DFT results

HSE06 ΔSCF on r2SCAN geometries run on InGaZnO₄ (indium gallium zinc oxide) [P2/m, monoclinic], selenium-for-oxygen substitution, Ga and Zn ordered in rows, charge +2, on the O site with 2 Ga at 1.90 Å and 2 Zn at 1.99 to 2.34 Å, atom: O with 1 Se at 1.84 Å and 2 In at 2.16 to 2.48 Å, 1.8 Å from the defect (remark: such values missed their lab check) finished: core-level O 1s binding-energy shift (relative to the same site in the perfect crystal) = 1.92 eV, core-level O 1s binding-energy shift (relative to the mean over O's sites in the perfect crystal) = 1.69 eV